Calculated properties

Compound	Symmetry	System	Functional	Remark	Result
the aqueous cleavage of the Ge-Cl bond of Ge(OH)3-Cl by HCl	-	3 further explicit waters, etchant at 1 mol/L, its parts already together, associative path	PBE0-D3(BJ)/SMD//B3LYP-D4	this method missed its lab check; the change with temperature is unreliable	per-bond log10 TST rate (rate in s⁻¹) for 1 M preassociated etchant at T = 80 °C 7.9
c-Si	-	Te-Sb pair (TeSi–SbSi), charge 0, spin 1/2, about C3v symmetry, nucleus: Sb with 3 Si at 2.54 Å and 1 Te at 3.25 Å, part of the defect, 4.05 Å from the atom with the most spin	DD-PBE0 on HSE06 geometries	the cell is far too small for this state; rough, as it's sensitive to the k-mesh; the isotropic part lacks core polarization	isotropic part of the ¹²¹Sb hyperfine tensor -8.24 MHz; b(¹²¹Sb) (hyperfine convention A∥ = a + 2b) 1.74 MHz
OH-terminated amorphous InGaZnO<sub>4</sub> (6.9 OH nm⁻²)	-	band of the Al-O stretch of O bonded to Al, Ga and In (mixed with the In-O stretch of O bonded to Al, Ga and In; one mode per cell) at the reacting site before the step O-AlMe(OiPr)* + H2O → O-Al(OH)(OiPr)* + CH4 (earlier: AlMe2(OiPr) monomer binds at O-H and loses Me as CH4), 1.2 nm² supercell	rev-vdW-DF2	one small patch, and a learned potential made the glass	mean length of the bonds involved in the stretch 1.799 Å
Pca2₁ HfO<sub>2</sub> with 3.12% La on cation sites and 1.56% H on anion sites	-	stress-free, Hf<sub>31</sub>LaO<sub>63</sub>H SQS supercell, one configuration	r²SCAN	-	direction-averaged clamped-strain static permittivity 21.8; ε<sub>a</sub> at fixed strain (static, long axis) 19.3; κ along b (static, fixed strain) 23.7; κ along the polar axis c (static, fixed strain) 22.5
hydroxylated α-cristobalite SiO<sub>2</sub>(101) (single silanols, 4.9 OH/nm²)	-	band of the N-H stretch of NH bonded to Mo and N (mixed with the symmetric N-H stretch of weakly hydrogen-bonded NH2 bonded to N; one mode per cell) at the reacting site after the step O-MoCl4* + N2H4 → O-MoCl3(NHNH2)* + HCl (earlier: MoCl5 binds at O-H and loses Cl as HCl), 1.6 nm² supercell	rev-vdW-DF2	not checked against measurements; the product may have lower forms	out-of-plane IR intensity per cell 1.2 km/mol
tetragonal Al<sub>3</sub>Hf	I4/mmm, No. 139	free-standing wire, 1.05 nm across and running along [100],, D022, Al<sub>15</sub>Hf<sub>5</sub> per repeat unit (20 atoms), T = 300 K, conduction along the nanowire axis	r²SCAN	not checked against measurements; partly reconstructed from the ideal cut	ballistic quantum conductance at ΔE<sub>F</sub> = -0.2 eV 6.03 G₀; ballistic quantum conductance at ΔE<sub>F</sub> = -0.1 eV 6.71 G₀; ballistic quantum conductance at ΔE<sub>F</sub> = +0.1 eV 6.45 G₀; ballistic quantum conductance at ΔE<sub>F</sub> = +0.2 eV 6.00 G₀
Sb<sub>2</sub>Te<sub>3</sub>	-	tellurium recoil atom, tetradymite structure, PKA bonded to 6 Sb, 140-atom supercell at 0 K, r2SCAN+rVV10 lattice constants, recoil direction [0.61 -1 0.39 -0.08], 37° off the nearest bond direction, impact parameter 1.6 Å to the Te atom 4.0 Å ahead, single trajectory at a PKA energy of 20.6 eV	r²SCAN	not checked against measurements	trajectory's peak potential energy above that of the defect-free crystal 15.52 eV
breaking of the Sc-N bond in a cluster model of ScN, ScCl<sub>2</sub>(H<sub>2</sub>O)-NHSc(OH)<sub>2</sub>(H<sub>2</sub>O), on reaction with HF in the aqueous phase	-	3 added explicit waters, c(etchant) = 1 mol/L, via initial addition of the new group to the metal	LC-ωPBE-D3(BJ)/SMD//B3LYP-D4	this method missed its lab check; includes the metal's uptake of water; the metal may hold too few waters; forms with a further bridge, which can be much lower, were left out	ΔG of the reactant complex vs. separated reactants (25 °C) -98.2 kJ mol⁻¹; Gibbs free energy of the first transition state (Sc-F bond formation) relative to the separated reactants at 25 °C -70.0 kJ mol⁻¹; G(intermediate) − G(separated reactants) at 25 °C (bond intact, new non-aqua ligand on the metal) -139.9 kJ mol⁻¹; ΔG(TS2, Sc–N cleavage + 2 H transfers) vs. separated reactants at 25 °C -76.3 kJ mol⁻¹; ΔG of the product complex vs. separated reactants (25 °C) -190.5 kJ mol⁻¹
clean m-ZrO<sub>2</sub>(-111)	-	C atom (bonded to H, N and 2 C; one of 2 alike) of intact adsorbed SiH3(NiPr2), adsorbed at a surface density of 0.75 × 10¹⁴ per cm²	r2SCAN on r2SCAN+rVV10 geometries	-	Bader atomic charge q(C) in the electronic ground state 0.40 e; final-state Bader charge of C, including the core-hole charge -0.75 e; core-hole-induced increase in the adsorbate's Bader electron count (overestimates CT) 0.15
monoclinic HfO<sub>2</sub>	P2<sub>1</sub>/c, No. 14	F interstitial (F<sub>i</sub>), direction-averaged, q = -1, n<sub>def</sub> = 1e20 cm⁻³, carrier-phonon scattering not included	PBEsol (partly with r2SCAN force constants) + T-matrix and Boltzmann transport	the same calculation in r2SCAN missed its lab check on dopants that give free carriers; the defect's scattering is probably a little low; the host's anharmonic force constants fit less well than usual	lattice contribution to thermal conductivity at room temperature including boundary scattering with L<sub>b</sub> = 20 nm 4.64 W m⁻¹ K⁻¹; lattice contribution to thermal conductivity at room temperature including boundary scattering with L<sub>b</sub> = 100 nm 6.90 W m⁻¹ K⁻¹; lattice contribution to thermal conductivity at room temperature including boundary scattering with L<sub>b</sub> = 1000 nm 9.44 W m⁻¹ K⁻¹
Mo2C	Pbcn	In on Mo's site	RPBE on r2SCAN geometries	not checked against measurements	dissolution energy of In with elemental bulk In and Mo as reference states 2.86 eV
reaction PtO(MeCp)* → PtO* + (MeCp)* on Pt(111)	-	-	RPBE//rev-vdW-DF2	an adsorbate's ring lies on the surface, and has nearly left its metal; the barrier may be far too high, as the path may not begin at the reactant's lowest pose	forward barrier E<sub>a</sub>,fwd, referenced to the adsorbed reactant 0.45 eV
interstitial H in amorphous In-Ta oxide (In:Ta = 5:1)	-	-	DD-PBE0	a learned potential made the glass; leaves out levels buried in the valence band	σ of the occupied KS level of H over sites, charge -1 0.21 eV
bare β-Si3N4(0001)	-	C atom (bonded to 3 H and N; C-N 1.48 Å; one of 4 alike) of intact adsorbed ZrCp(NMe2)3, coverage 0.67 per nm²	PBEsol ΔSCF on r2SCAN+rVV10 geometries	not checked against measurements; the surface is metastable, as it has a lower form; partly dissociated, with a bond stretched by over 18%	carbon 1s binding energy minus that of carbon bonded to 3 hydrogen atoms and one nitrogen atom in gaseous ZrCp(NMe2)3 -0.17 eV
Al2Sc	Fd-3m	free-standing 1.83 nm thick (100) film, 19 atomic layers, both faces Al-terminated	PBEsol on rescaled r2SCAN geometries	-	N(E<sub>F</sub>) 0.590 states/(eV atom)
O-precovered W(110) (0.5 ML, 3-fold hollows, 2×1 overlayer)	-	reaction N2H4 → NHNH2* + H* (dissociative adsorption), surface cell area 1.13 nm²	r2SCAN+rVV10	-	q<sub>Bader</sub> of the reacting W atom at the TS 0.35 e; q<sub>Bader</sub> of the reacting O atom at the TS -1.19 e; q<sub>Bader</sub> of the reacting N atom at the TS -0.86 e; q<sub>Bader</sub> of the reacting H atom at the TS 0.58 e
sphalerite ZnSe	-	Zn vacancy, charge state -2, free-carrier scattering neglected, defect concentration 1 × 10²⁰ cm⁻³	r2SCAN + T-matrix and Boltzmann transport	this method missed its lab check on dopants that give free carriers; the defect's scattering is probably a little low; a lower structure may have been missed; this charge state may not be the stable one	mean defect scattering rate of 0.5 THz phonons 0.17 ns⁻¹; mean defect scattering rate of 1 THz phonons 3.5 ns⁻¹; mean defect scattering rate of 1.5 THz phonons 22 ns⁻¹; mean defect scattering rate of 2 THz phonons 47 ns⁻¹; mean defect scattering rate of 3 THz phonons 88 ns⁻¹
hydroxylated α-Al<sub>2</sub>O<sub>3</sub>(0001) slab carrying 15.3 bridging OH groups per square nanometer of surface	-	S atom (in a molecule with no bond to the surface; bonded to H and C; accepting an H bond from O, donating an H bond to O) of intact adsorbed HexSH, adsorbed at a surface density of 0.73 × 10¹⁴ per cm²	HSE06 ΔSCF on r2SCAN+rVV10 geometries	its lab check passed, but had no case like this	S 2p3/2 binding energy (referenced to the vacuum level of the adsorbate-free surface, calibrated to one measured line) 167.60 eV
amorphous oxide of In and Ga in the atomic ratio 2:1	-	In atom (bonded to 6 O; 3.50 Å from the defect) at an O vacancy holding two H (charge 0; as two H on metals; the missing O was bonded to 1 In and 2 Ga; nearest metals Ga at 2.0 Å, Ga at 2.1 Å, In at 2.4 Å, In at 2.9 Å and Ga at 3.6 Å)	HSE06 on r2SCAN geometries	such values missed their lab check, which had only other elements; a learned potential made the glass	¹¹⁵In nuclear quadrupole coupling constant (C_Q) -240 MHz
γ-InSe (R3m) with 6.25 at.% of the Se sublattice occupied by As (1.1×10^21 cm^-3)	-	bulk vdW solid, neutral dopant array, 3-fold In-coordinated site in the lower half of the layer (z), undoped-host lattice parameters from r2SCAN+rVV10, site point group 3m, SOC off	LAK on r2SCAN+rVV10 geometries	the same calculation in HSE06 missed its lab check; another form is close in energy, and other methods may prefer it; the mass is rough, as the band is strongly mixed	hole optical effective mass 0.713 mₑ; ħω_p 1.43 eV
hexagonal Ti<sub>5</sub>Si<sub>3</sub>	P6<sub>3</sub>/mcm, No. 193	one Ar atom captured by the Ti monovacancy, most stable of the nonequivalent Ti vacancy sites	r²SCAN	not checked against measurements; includes the vacancy's move to another kind of site	log₁₀ c<sub>v</sub> for 50% Ar trapping at 100 °C (c<sub>v</sub> in vacancies per host atom) -13.7; log₁₀ c<sub>v</sub> for 50% Ar trapping at 400 °C (c<sub>v</sub> in vacancies per host atom) -8.3; log₁₀ c<sub>v</sub> for 50% Ar trapping at 800 °C (c<sub>v</sub> in vacancies per host atom) -5.8
clean (10-10)-oriented AlN surface	-	C atom (in C2H6N; bonded to 3 H and N; C-N 1.42 Å) of the adsorbed product of the step Ti(NMe2)4 → Ti(NMe2)3* + NMe2*, adsorbed at a surface density of 1.08 × 10¹⁴ per cm²	r2SCAN ΔSCF on r2SCAN+rVV10 geometries	its lab check passed, but had no case like this; the product may have lower forms	C 1s binding energy (referenced to the vacuum level of the adsorbate-free surface, calibrated to one measured line) 290.58 eV
elementary step *N(CH<sub>3</sub>)<sub>2</sub> → *CH<sub>3</sub>NCH<sub>2</sub> + *H on the Ni/Si-terminated (010) facet of NiSi in the cell setting with b < a < c	-	-	rev-vdW-DF2	this method missed its lab check; the barrier may be too low, as DFT didn't follow the whole path	forward barrier E<sub>a</sub>,fwd, referenced to the adsorbed reactant 0.71 eV
tetragonal ZrSiO<sub>4</sub>	I4<sub>1</sub>/amd, No. 141	Pb dopant on a Si site (PbSi), at the chemical-potential limit giving the lowest formation energy, Δμ(Pb) = -1.45 eV, Δμ(Si) = -7.11 eV (elemental references)	r2SCAN with HSE06 band edges	not converged with the cell's size; not checked against measurements	defect formation energy at the valence band maximum (q = 0) 3.80 eV; defect formation energy at the valence band maximum (q = -1) 7.77 eV; defect formation energy at the valence band maximum (q = -2) 11.77 eV; midgap formation energy 3.80 eV
w-Ga<sub>0.67</sub>Sc<sub>0.33</sub>N(0001) parallel-plate capacitor (CoAl(110) plates, shorted, V = 0)	-	single-domain ordered alloy film of 8 cation planes, less abundant cation in zigzag chains, atomically sharp contacts to CsCl-type CoAl strained to the film	LDA on r2SCAN+rVV10 geometries	the same calculation in HSE06 missed its lab check; the electrode is strained by up to 6.6%	electron Schottky barrier height with polarization pointing away from the interface 1.04 eV; φ<sub>Bn</sub> at the interface where P points from the film into the electrode 1.71 eV; depth of the valence-band maximum below the electrode Fermi level (P away from the interface) 2.06 eV; hole Schottky barrier height with polarization pointing toward the interface 1.39 eV
orthorhombic TiSi<sub>2</sub>	Fddd, No. 70	W randomly substituted for Ti, c = 6.2/100 per lattice site, or 19% relative to Ti sites only	LDA on PBEsol geometries	-	N(E<sub>F</sub>) 0.23 states/(eV atom)
initially bare m-WO<sub>3</sub>(001) at an oxygen replacement density of 3.7 nm⁻², with 2 F taking the place of each O	-	surface unit cell of 1.08 nm²	HSE06//r2SCAN+rVV10	a rebuilt layer, which a real surface needn't reach	valence band maximum of the slab's upper half relative to vacuum -10.35 eV; E<sub>CBM</sub> − E<sub>vac</sub> for the slab's top half -7.10 eV
In-Ga-Zn oxide (amorphous, 1:3:6 metal atomic ratio)	-	Zn atom (bonded to 4 O; 3.19 Å from the defect) at an O vacancy (charge +2; the missing O was bonded to 1 Ga and 3 Zn; nearest metals Zn at 2.3 Å, Zn at 2.5 Å, Zn at 2.6 Å, Ga at 2.8 Å and Zn at 3.2 Å)	r²SCAN	such values missed their lab check; a learned potential made the glass; includes a lasting rearrangement of the glass	⁶⁷Zn NQCC (C_Q) 20.6 MHz; quadrupolar asymmetry parameter η<sub>Q</sub> 0.26
reaction TiCl4* → TiCl3* + Cl* on Al-terminated γ-TiAl(110) precovered with 8.8 Cl per nm²	-	1.37 nm² surface supercell	r2SCAN+rVV10//rev-vdW-DF2	the same calculation in rev-vdW-DF2 missed its lab check on clean surfaces' barriers; the layer has a lower arrangement that the search missed; the surface itself rearranges; the energy of spin polarization is rev-vdW-DF2's; the layer rearranges into a higher form than its reference, and a lower one may exist; the search may have missed a lower arrangement of the layer; may include a further rebuilding of the surface; the layer is metastable; only an estimate, as no saddle converged; the slab's lower magnetic state isn't used	transition-state energy relative to the gas-phase reactant 1.90 eV
amorphous oxide of In and Zn in the atomic ratio 1:2	-	Zn atom (bonded to 5 O; 3.03 Å from the defect) at an O vacancy holding two H (charge +2; as one H on metal and a hydroxyl; the missing O was bonded to 1 In and 3 Zn; nearest metals Zn at 1.9 Å, Zn at 2.0 Å, In at 2.2 Å, Zn at 2.2 Å and Zn at 2.8 Å)	HSE06 on r2SCAN geometries	such values missed their lab check; a learned potential made the glass	⁶⁷Zn NQCC (C_Q) -10.0 MHz
orthorhombic MoN	Pnma, No. 62	vacancy-mediated Au diffusion, Mo-site substitution plus Mo vacancy, b < c < a cell convention	r²SCAN	a structure wasn't relaxed in its final electronic state	net Bader charge of the Au atom in the transition state 0.38 e; m_Au at the TS 0.03 μ_B; defect relaxation volume in the saddle-point configuration 4.2 Å^3; minimum Au-N distance at the transition state 2.19 Å; minimum Au-Mo distance at the transition state 2.64 Å
amorphous oxide of Ga and Zn in the atomic ratio 1:2	-	O atom (bonded to 1 Ga and 3 Zn; 3.03 Å from the defect) at an O vacancy with one H 4.0 Å away (charge -1; as H on metal; the missing O was bonded to 1 Ga and 2 Zn; the metals nearest to the vacant site are Zn at 1.4 Å, Zn at 1.7 Å, Ga at 2.1 Å, Ga at 3.1 Å and Zn at 3.2 Å)	HSE06 on r2SCAN geometries	such values missed their lab check; a learned potential made the glass; metals trap two of the electrons, and in HSE06 such forms are almost never as stable as charge +1; the sign means little, as η is near 1	¹⁷O NMR quadrupolar coupling parameter C_Q 2.12 MHz